First-principles data

## intermetallic Mg₇Gd₆Cu₁₆ (Fm3̄m)
PBE+U results
formation enthalpy: -0.15 eV atom⁻¹

## NiAs-type CrSb, at 10 GPa
GGA-PBE results
remark: doubtful
Fermi velocity averaged over the Fermi surface: 4.059 10⁵ m/s

## α-Zr (P63/mmc)
DFT-LDA results
lowest zone-center optical phonon frequency (negative if imaginary): 50.97 1/cm

## SnGe4C (P3m1)
PET-OMat-S (machine-learned potential) results
elastic tensor component C44: 28.85 GPa
VRH Poisson's ratio: 0.303
empirically predicted hardness H_V: 4.069 GPa
polycrystalline longitudinal elastic wave velocity v_l: 4.221 km/s
isotropic aggregate V_S: 2.245 km/s
Debye characteristic temperature from elastic data: 267.3 K

## ZrSi (zirconium silicide) (Cmmm)
r2SCAN meta-GGA results
formation enthalpy: -0.56 eV atom⁻¹
experiment: ZrSi (phase not stated): formation enthalpy -155 kJ/mol, or -0.802 eV/atom (298 K)

## BC2N (Pmm2), +4.5% uniaxial strain along [010]
PET-OMat-S (machine-learned potential) results
volume: 6.2 Å3/atom

## rock-salt InSb, biaxially strained by +1% in the (001) plane
r2SCAN meta-GGA results
ρ: 6.858 g/cm^3
mean nearest-neighbor separation: 3.031 Å
smallest first-neighbour distance of indium: 3.031 Å
maximum first-shell bond length around indium: 3.074 Å
lattice strain perpendicular to the (001) planes: -0.437 %
experiment: unstrained InSb (zincblende, F-43m): density 5780 kg/m³ (298 K)

## Hf5NbC6 (C2/m)
GGA-PBEsol results
remark: doubtful: it includes the strain energy of another functional's geometry
formation enthalpy: -1.02 eV atom⁻¹